Calculated properties

fluorite-type CoSi2 (#225), arsenic-vacancy pair (AsSi–VSi), lowest-energy structure on the migration pathway / DFT-PBEsol (remark: a rival form or path lies close; not checked against measurements) / relaxation volume ΔV_rel -2.1 Å^3
B1 MgO, hydrogen-hydrogen pair (H_{i}–H_{i}), most favourable atomic arrangement for each defect charge / DFT-HSE06 (remark: the pair may not be bound; not checked against measurements) / defect relaxation volume in charge state -2 at EF = E_VBM 23.8 Å^3 / relaxation volume in charge state -2 with the Fermi level at the conduction band minimum 3.2 Å^3 / lower bound over defect orientations of the formation energy change per unit tensile biaxial strain in the (001) plane, charge -2, Fermi level at VBM -404 meV/% / upper bound over defect orientations of the formation energy change per unit tensile biaxial strain in the (001) plane, charge -2, Fermi level at VBM -305 meV/% / strain sensitivity of the defect formation energy under [110] uniaxial tensile stress, signed minimum over orientations (q = -2, Fermi level at VBM) -196 meV/% / strain coefficient of the formation energy (tension positive) for uniaxial loading along [110] with free lateral relaxation, most positive over orientations, charge -2, Fermi level at EV -145 meV/%
zinc blende GaP (#216), oxygen-vacancy pair (OP–VGa), most favourable atomic arrangement for each defect charge / DD-r²SCAN (remark: not checked against measurements) / Ω_rel at q = 0 -20.5 Å^3 / strain derivative of the formation energy in charge state 0 under tensile biaxial strain in the (001) plane 133 meV/% / strain derivative of the defect formation energy for uniaxial stress along [110] (tensile strain positive), charge state 0, minimum over defect orientations 11 meV/% / rate of change of the formation energy with uniaxial-stress tensile strain along [110], q = 0, highest value over orientations 119 meV/%
zinc blende CSi, silicon-site gallium (GaSi), most favourable atomic arrangement for each defect charge / DFT-r2SCAN (remark: not checked against measurements) / defect relaxation volume in charge state -1 at EF = E_VBM 4.4 Å^3 / relaxation volume in charge state -1 with the Fermi level at the conduction band minimum 4.9 Å^3 / gradient of formation energy against tensile biaxial strain, (001) plane, charge -1, p-type limit (EF at VBM) -85 meV/% / linear coefficient of E_f(ε) for uniaxial stress in the [110] direction, ε > 0 in tension, charge state -1, εF at the VBM -45 meV/%